Simulation summary

amorphous Ta2O5 with 4.7 OH per nm², carrying the product of O-H* + MoO2(acac)2 → O-MoO2(acac)* + Hacac, reaction MoO2(acac)* + H2 → MoHO(OH)(acac)*, 1.27 nm² cell, gas at 10 Pa by transition-state theory on rev-vdW-DF2//r²SCAN+rVV10 (remark: not checked against measurements; one patch of a glass that a learned potential made; the precursor's own reaction is doubtful; the reference surface relaxed to a lower form; the slab has a lower form; with estimated vibrations) → log10 of the rate constant from the adsorbed state in s⁻¹ at 250 °C -4.0
pristine Cu(111), reaction Ru(tmm)(CO)3 → Ru(tmm)(CO)2* + CO* (Ru(tmm)(CO)3 = tricarbonyl(trimethylenemethane)ruthenium) at a full inhibitor layer of aniline (bound by aniline → C6H6N* + ½ H2; 5.4 per nm²), less one molecule per cell,, 1.48 nm² surface unit cell, gas-phase pressure of 10 Pa by transition-state theory on optB88-vdW//r²SCAN+rVV10 (remark: not checked against measurements; a surface atom is drawn up, over an unknown barrier; from a constrained structure, not a true saddle; with estimated vibrations) → log10 of the rate constant from the adsorbed state in s⁻¹ at 250 °C -16.2